Computed values

We ran r2SCAN meta-GGA on BaPdAuSn2 (space group P4/nmm) and found that its R(450 nm) is 43 %, its R(550 nm) is 53 %, its R(633 nm) is 60 % and its R(650 nm) is 60 %. When LaSnBi (space group Cmcm) is calculated with r2SCAN+rVV10, the R(450 nm) is 48 %, the R(550 nm) is 47 %, the R(633 nm) is 51 % and the R(650 nm) is 52 %. We ran r2SCAN meta-GGA on NiRh4Cu (space group P4/mmm) and found that its R(450 nm) is 73 %, its R(550 nm) is 74 %, its R(633 nm) is 76 % and its R(650 nm) is 77 %. When Sc3Rh4Cu (space group R-3m) is calculated with r2SCAN meta-GGA, the R(450 nm) is 43 %, the R(550 nm) is 48 %, the R(633 nm) is 56 % and the R(650 nm) is 57 %. When EuMoF6 (space group R-3) is calculated with r2SCAN+U, the R(450 nm) is 4 %, the R(550 nm) is 4 %, the R(633 nm) is 3 % and the R(650 nm) is 3 %. We ran r2SCAN meta-GGA on Pd5Ag2Bi2 (space group C2/m) and found that its R(450 nm) is 55 %, its R(550 nm) is 59 %, its R(633 nm) is 60 % and its R(650 nm) is 61 %. When Y2Cu4SnGe3 (space group P-4m2) is calculated with r2SCAN meta-GGA, the R(450 nm) is 56 %, the R(550 nm) is 53 %, the R(633 nm) is 54 % and the R(650 nm) is 54 %. When Pd2AgGe4 (space group R-3m) is calculated with r2SCAN meta-GGA, the R(450 nm) is 66 %, the R(550 nm) is 64 %, the R(633 nm) is 65 % and the R(650 nm) is 67 %. We ran r2SCAN meta-GGA on Ta2Fe3Al (space group P63/mmc) and found that its R(450 nm) is 55 %, its R(550 nm) is 55 %, its R(633 nm) is 60 % and its R(650 nm) is 60 %. We ran r2SCAN meta-GGA on Sr2Pd3As3 (space group Immm) and found that its R(450 nm) is 39 %, its R(550 nm) is 40 %, its R(633 nm) is 44 % and its R(650 nm) is 44 %. When Zr3NiRhAuZn3 (space group P-6) is calculated with r2SCAN meta-GGA, the R(450 nm) is 55 %, the R(550 nm) is 60 %, the R(633 nm) is 57 % and the R(650 nm) is 57 %. When TbIr2Si2 (space group I4/mmm) is calculated with r2SCAN meta-GGA, the R(450 nm) is 44 %, the R(550 nm) is 45 %, the R(633 nm) is 51 % and the R(650 nm) is 52 %. When Rh3IrCu (space group P-1) is calculated with r2SCAN meta-GGA, the R(450 nm) is 74 %, the R(550 nm) is 79 %, the R(633 nm) is 80 % and the R(650 nm) is 80 %. When AgAuCd2 (space group Fm-3m) is calculated with r2SCAN meta-GGA, the R(450 nm) is 67 %, the R(550 nm) is 63 %, the R(633 nm) is 61 % and the R(650 nm) is 63 %. We ran r2SCAN meta-GGA on Ba4AgP (space group P4/mmm) and found that its R(450 nm) is 37 %, its R(550 nm) is 23 %, its R(633 nm) is 19 % and its R(650 nm) is 18 %. We ran r2SCAN meta-GGA on HfZrPt (space group Fmmm) and found that its R(450 nm) is 51 %, its R(550 nm) is 56 %, its R(633 nm) is 59 % and its R(650 nm) is 59 %.